Compound & Symmetry & System & Functional & Remark & Result & observed \\
\hline
W$_{3}$S$_{2}$Se$_{4}$ & P3m1, #156 & lattice parameters set to Pt$_{3}$S$_{2}$Se$_{4}$ values & HLE17 & - & density of states within about 0.2 eV of the Fermi level 0.654 states/eV per atom & - \\
Ni$_{2}$Cu$_{2}$Ge & P-3m1, #164 & - & DFT-PBEsol & - & density of states within about 0.2 eV of the Fermi level 0.553 states/eV per atom; shear modulus (Hill average) 43.32 GPa; Young's modulus (Hill average) 118.9 GPa; elastic constant C11 230.9 GPa; elastic constant C12 149.3 GPa; elastic constant C13 90.97 GPa & - \\
Ru$_{5}$GeSi$_{4}$ & P4/mmm, #123 & - & vdW-DF-cx & - & density of states within about 0.2 eV of the Fermi level 0.105 states/eV per atom & - \\
TiNbIr$_{6}$ & P4/mmm, #123 & - & DFT (LDA) & - & density of states within about 0.2 eV of the Fermi level 0.531 states/eV per atom & - \\
MgAuPtAl & F-43m, #216 & - & HSEsol & - & density of states within about 0.2 eV of the Fermi level 0.237 states/eV per atom; mean Fermi velocity 13.72 10⁵ m/s & - \\
Ni5CuAl4 & P4/mmm & - & N12 & - & density of states within about 0.2 eV of the Fermi level 0.437 states/eV per atom & - \\
CoPdSi & F-43m & - & DFT (LDA) & - & density of states within about 0.2 eV of the Fermi level 0.623 states/eV per atom; mean Fermi velocity 4.348 10⁵ m/s & - \\
CdY$_{3}$N & Pmmm, #47 & - & optPBE-vdW & - & density of states within about 0.2 eV of the Fermi level 0.749 states/eV per atom & - \\
Au$_{4}$Ag & I4/mmm, #139 & - & DFT-r2SCAN & - & density of states within about 0.2 eV of the Fermi level 0.280 states/eV per atom; Drude plasma energy (mean over directions) 8.732 eV; Drude plasma energy (in the basal plane) 9.057 eV; Drude plasma energy (along c) 8.043 eV; resistivity times mean free path, ρλ (mean over directions) 8.972 10⁻¹⁶ Ω m²; resistivity times mean free path, ρλ (in the basal plane) 8.332 10⁻¹⁶ Ω m² & - \\
SrSnN & P4/nmm, #129 & - & DFT-r2SCAN & - & density of states within about 0.2 eV of the Fermi level 0.182 states/eV per atom; Drude plasma energy (mean over directions) 5.083 eV; Drude plasma energy (in the basal plane) 6.136 eV; Drude plasma energy (along c) 1.486 eV; resistivity times mean free path, ρλ (mean over directions) 22.23 10⁻¹⁶ Ω m²; resistivity times mean free path, ρλ (in the basal plane) 15.63 10⁻¹⁶ Ω m² & - \\
Nb2VMn & Fm-3m & - & DFT (LDA) & - & density of states within about 0.2 eV of the Fermi level 1.011 states/eV per atom; mean Fermi velocity 4.466 10⁵ m/s & - \\
MoGe$_{2}$ & Fddd, #70 & - & DFT (LDA) & - & density of states within about 0.2 eV of the Fermi level 0.158 states/eV per atom & - \\
Sc$_{2}$Ru$_{3}$Ir & R-3m, #166 & lattice parameters set to Sc$_{2}$Fe$_{3}$Ir values & mBEEF & - & density of states within about 0.2 eV of the Fermi level 0.685 states/eV per atom & - \\
Ba$_{2}$As & I4/mmm, #139 & - & optB88-vdW & - & density of states within about 0.2 eV of the Fermi level 0.608 states/eV per atom & - \\
B2 MnPd & - & applied [110]–[001] shear of +5.4% & DFT-r2SCAN & not the ground state & density of states within about 0.2 eV of the Fermi level 0.507 states/eV per atom; spin polarisation near the Fermi level -45.62 %; largest spin moment on one atom 4.222 μB; energy relative to the unstrained cell 10.81 meV/atom; shear stress 4.254 GPa & unstrained MnPd (P4/mmm): ordered moment 4.4 μB (for Mn, neutron diffraction) \\
BaSrAl$_{4}$ & F-43m, #216 & - & DFT-r2SCAN & - & density of states within about 0.2 eV of the Fermi level 0.490 states/eV per atom; Drude plasma energy (mean over directions) 4.838 eV; resistivity times mean free path, ρλ (mean over directions) 14.82 10⁻¹⁶ Ω m² & - \\
Sc$_{2}$Si & P6$_{3}$/mmc, #194 & - & HSE12+SOC & - & density of states within about 0.2 eV of the Fermi level 0.794 states/eV per atom & - \\
HfInS & P4/nmm, #129 & - & DFT-PBEsol & - & density of states within about 0.2 eV of the Fermi level 0.377 states/eV per atom; Drude plasma energy (mean over directions) 4.676 eV; Drude plasma energy (in the basal plane) 5.477 eV; Drude plasma energy (along c) 2.369 eV; resistivity times mean free path, ρλ (mean over directions) 16.18 10⁻¹⁶ Ω m²; resistivity times mean free path, ρλ (in the basal plane) 12.64 10⁻¹⁶ Ω m² & - \\
CaRh$_{3}$GaGe & P-6m2, #187 & - & DFT (LDA) & - & density of states within about 0.2 eV of the Fermi level 0.475 states/eV per atom & - \\
MgNi$_{3}$S$_{4}$ & P-43m, #215 & applied [001]–[110] shear of +4.5% & r2SCAN+rVV10 & - & density of states within about 0.2 eV of the Fermi level 0.785 states/eV per atom; energy relative to the unstrained cell 2.750 meV/atom; shear stress 1.131 GPa & - \\
ZrMoW$_{2}$N$_{2}$ & Amm2, #38 & - & DFT-PBEsol & - & density of states within about 0.2 eV of the Fermi level 0.611 states/eV per atom; Drude plasma energy (mean over directions) 2.805 eV; resistivity times mean free path, ρλ (mean over directions) 19.21 10⁻¹⁶ Ω m² & - \\
MoRu$_{3}$ & Pmm2, #25 & - & HISS & - & density of states within about 0.2 eV of the Fermi level 0.670 states/eV per atom; mean Fermi velocity 5.815 10⁵ m/s & - \\
Ba3Ca & Fm-3m & - & DFT (LDA) & - & density of states within about 0.2 eV of the Fermi level 1.617 states/eV per atom; mean Fermi velocity 2.221 10⁵ m/s & - \\
V$_{3}$Mo$_{5}$ & Im-3m, #229 & - & revTPSS & - & density of states within about 0.2 eV of the Fermi level 0.546 states/eV per atom & - \\
Ti4Al3 & P6/mmm & - & DFT (LDA) & - & density of states within about 0.2 eV of the Fermi level 0.599 states/eV per atom & - \\
Pb$_{2}$GeSi$_{7}$ & R3m, #160 & - & r2SCAN+SOC & - & density of states within about 0.2 eV of the Fermi level 0.087 states/eV per atom & - \\
Lu$_{2}$RuNi$_{3}$ & R-3m, #166 & - & PBEsol+SOC & - & density of states within about 0.2 eV of the Fermi level 0.957 states/eV per atom & - \\
NbMo$_{2}$C$_{2}$ & R-3m, #166 & - & DFT-r2SCAN & - & density of states within about 0.2 eV of the Fermi level 0.500 states/eV per atom; Drude plasma energy (mean over directions) 5.843 eV; Drude plasma energy (in the basal plane) 6.325 eV; Drude plasma energy (along c) 4.733 eV; resistivity times mean free path, ρλ (mean over directions) 8.413 10⁻¹⁶ Ω m²; resistivity times mean free path, ρλ (in the basal plane) 7.307 10⁻¹⁶ Ω m² & - \\
Ti3TaN & Pm-3m & - & DFT (LDA) & - & density of states within about 0.2 eV of the Fermi level 0.540 states/eV per atom & - \\
ScPtPd$_{2}$ & P4/mmm, #123 & under 10 GPa & SCAN & - & density of states within about 0.2 eV of the Fermi level 0.711 states/eV per atom; mean Fermi velocity 3.840 10⁵ m/s & - \\
Al$_{5}$Ga & Cmmm, #65 & lattice parameters set to Al$_{5}$Si values & MS2 & - & density of states within about 0.2 eV of the Fermi level 0.374 states/eV per atom & - \\
SrPt$_{2}$In$_{2}$ & I4/mmm, #139 & - & DFT (LDA) & - & density of states within about 0.2 eV of the Fermi level 0.499 states/eV per atom & - \\